Simulation summary

compound	space group	case	theory	remark	total magnetic moment per cell [μ_B]	largest atomic spin magnetic moment [μ_B]
LiSbSn$_{2}$O$_{6}$	R3, #146	neutral lithium on the tin site (site 1 of 2), 30-site supercell	HSE06	doubtful	0.500	0.148
WMoSe$_{2}$Te$_{2}$	P-6m2, #187	antimony replacing molybdenum, site fraction 1/4	rev-vdW-DF2	doubtful	0.150	0.041
Al$_{3}$PSb$_{2}$	Cm, #8	tin replacing aluminum (next to 2 P and 2 Sb), site fraction 1/15	r²SCAN	doubtful: the moment doesn't fit the electron count, so bands are partly filled on this k-mesh	0.750	0.089
Ga$_{3}$Al$_{3}$P$_{2}$As$_{4}$	P3m1, #156	magnesium replacing aluminum (next to 3 As and 1 P), doped with 8.33% magnesium	PBE+D3(BJ)	doubtful: a missing or small moment may come from starting with too little spin, or none	0.000	0.000
TiVO3	R3c	Pb substituting for V, 25% Pb	r²SCAN	not the ground state	8.999	2.397
Sn$_{2}$GeSi$_{3}$N$_{8}$	Pm, #6	carbon replacing nitrogen (site 6 of 8), doped with 12.5% carbon	PBEsol+D3(BJ)	-	1	0.370
β-Si$_{3}$N$_{4}$	P6$_{3}$/m, #176	neutral interstitial nitrogen, 28-site supercell	optB86b-vdW	-	1	0.466
In$_{2}$GaP$_{3}$	P3m1, #156	lead replacing gallium (site 1 of 2), site fraction 1/6	GGA-PBEsol	doubtful	0.109	0.014
InGa$_{3}$Al$_{2}$N$_{6}$	Cm, #8	neutral aluminum monovacancy (site 1 of 2), 36-site supercell	PBE+D3	-	3	0.642
demicheleite-(Cl) (BiSCl)	Pnma, #62	neutral bismuth monovacancy, 24-site supercell	r²SCAN+D3(BJ)	-	0.998	0.193
ordered InSe$_{0.5}$S$_{0.5}$	P3m1, #156	neutral indium monovacancy (site 3 of 4), 32-site supercell	PBE+D3(BJ)	doubtful: the moment doesn't fit the electron count, so bands are partly filled on this k-mesh	0.555	0.050
YSc4N5	I4/m	neutral N vacancy (next to 4 Sc and 2 Y), 40-atom cell	GGA-PBEsol	doubtful	0.097	0.003
BaSrTi$_{2}$O$_{6}$	P4mm, #99	nitrogen replacing oxygen (site 4 of 4), doped with 16.7% nitrogen	LDA (VWN)	-	1	0.506
Cs$_{2}$MnTe$_{2}$	C2/c, #15	potassium replacing cesium, site fraction 1/12	GGA-PBE	-	0.000	4.110
Ge2SSe3	C2	As substituting for Se (site 1 of 2), 16.7% As	GGA-PBE	-	1	0.309
InGa$_{3}$Te$_{2}$Se$_{2}$	P3m1, #156	arsenic replacing selenium (next to 3 Ga), site fraction 1/8	PBE+D3(BJ)	doubtful	0.181	0.020